First-principles data

the reaction PF3* → PF2* + F* on Rh(211) was studied in harmonic transition-state theory on r²SCAN+rVV10//rev-vdW-DF2 (remark: the same calculation in rev-vdW-DF2 missed its lab check on barriers; the slab's lower magnetic state isn't used), where its 200 °C forward rate constant, log10(k/s⁻¹) equals 6.6, its 300 °C forward rate constant, log10(k/s⁻¹) equals 7.7, its 400 °C forward rate constant, log10(k/s⁻¹) equals 8.4, its lg(k<sub>rev</sub>/s⁻¹) at 300 °C, site-normalised, unit coverages equals 5.9 and its common logarithm of the reaction probability per molecule striking the surface from the gas at 300 °C equals 0.0.